Calculated properties

According to r2SCAN+rVV10, cubic Xe(100) on cubic InSb(100) has an interface separation energy of 0.133 J/m², a shortest nearest-neighbor distance across the interface of 4.08 Å and an interface dipole (ID) of -0.215 eV.
At the r2SCAN+rVV10 level, monoclinic HfS<sub>3</sub>(001) on cubic Ge(111) shows an interface separation energy of 0.808 J/m², a shortest nearest-neighbor distance across the interface of 2.30 Å and an interface dipole (ID) of 0.853 eV.
According to r2SCAN+rVV10, cubic PbF<sub>2</sub>(111) on rhombohedral SnSb<sub>2</sub>Te<sub>4</sub>(0001) has an interface separation energy of 0.346 J/m², a shortest nearest-neighbor distance across the interface of 3.62 Å and an interface dipole (ID) of -0.0204 eV.
At the r2SCAN+rVV10 level, tetragonal MgF<sub>2</sub>(110) on cubic BaO(100) shows an interface separation energy of 0.616 J/m², a shortest nearest-neighbor distance across the interface of 1.90 Å and an interface dipole (ID) of 1.59 eV.